DFT results

[HSE06] VTa4NbC6 [P-3m1], v_{V}^{0} defect, pure-element reservoirs, 48-atom supercell (remark: doubtful: it includes the strain energy of another functional's geometry): formation enthalpy = 4.7 eV
[HSE06] (11-20)-oriented wurtsalt ZnZrN2 surface [P3m1], slab thickness = 9.8 Å: electron affinity = 1.6 eV
[PBEsol] ScCoTiSi2 [C2/m]: mean atomic volume = 15 Å³ per atom
[r2SCAN] WVS3Se [P3m1], v_{V}^{0} defect (next to 3 S and 3 Se), pure-element reservoirs, 36-atom supercell (remark: doubtful: it includes the strain energy of another functional's geometry): formation enthalpy = 4.5 eV